{"formula": "uncovered (100) face of copper", "case": "surface Cu atom (bonded to 8 Cu, and to N of the adsorbate; 0.2 Å above the adsorbate-free surface's top heavy atom; one of 3 alike) beside the adsorbed product of the step N2H4 → NHNH2* + H* (N2H4 dissociates at a bond to H), coverage 0.99 per nm²", "xc": "r2SCAN on r2SCAN+rVV10 geometries", "remark": "the product may have lower forms", "atoms-in-molecules (AIM) charge on Cu in the ground state [e]": 0.26, "Bader charge on Cu in the core-hole state, including the charge of the hole [e]": 0.74, "spread of the Cu 2p3/2 initial-state shifts across like atoms (highest minus lowest) [eV]": 0.20}